* Sc<sub>4</sub>Mg<sub>3</sub>Se<sub>8</sub> (C2/m, monoclinic): r2SCAN meta-GGA average partial charge on magnesium by Bader partitioning 1.69 e, average partial charge on scandium by Bader partitioning 1.70 e, average partial charge on selenium by Bader partitioning -1.49 e
* UPaCoS<sub>4</sub> (P-1, triclinic): r2SCAN meta-GGA average partial charge on cobalt by Bader partitioning 0.62 e, average partial charge on protactinium by Bader partitioning 2.13 e, average partial charge on uranium by Bader partitioning 1.88 e, average partial charge on sulfur by Bader partitioning -1.16 e